[r2SCAN] Al3N4Y (No. 8), Fe_Y center, atomically ordered alloy: local moment on the Fe atom (charge 0, in its PAW sphere) = 3.84 μB, local moment on the Fe atom (charge -1, in its PAW sphere) = 3.36 μB
[RPBE//r2SCAN+rVV10] Cu(111) surface with an adatom, reaction Cu(CH3COO)* + CH3COOH(g) → Cu(CH3COO)2* + 0.5 H2(g) at the added Cu atom (originally bonded to 3 Cu), 1.37 nm² surface cell (remark: not checked against measurements): reaction energy of the ligand's uptake = 0.43 eV